Calculated properties

| crystal | space group | method | ΔE$_{f}$ [eV per atom] | experimental value |
|---|---|---|---|---|
| BaAu$_{2}$ | I4$_{1}$/amd | DFT (r2SCAN) | -0.80 | - |
| CoPt12In3 | P4/mmm | DFT (r2SCAN) | -0.35 | - |
| Na$_{2}$MnSb$_{2}$S$_{6}$ | C2/m | DFT (r2SCAN) | -0.72 | - |
| LaMg$_{2}$ | P6/mmm | DFT (r2SCAN) | -0.12 | - |
| Cs$_{2}$Rb$_{3}$UO$_{6}$ | C2/m | DFT (r2SCAN) | -2.14 | - |
| potassium tungsten bromide K₂WBr₆ | I4/m, tetragonal | r2SCAN+U+rVV10 | -1.26 | K2WBr6 (phase not stated): formation enthalpy = -1.249 eV/atom (single crystal, 298 K) |
| SrCu$_{4}$Bi | F$\bar{4}$3m | DFT (r2SCAN) | -0.02 | - |
| Ti$_{5}$CuZn$_{4}$ | Pmma | DFT (r2SCAN) | -0.21 | - |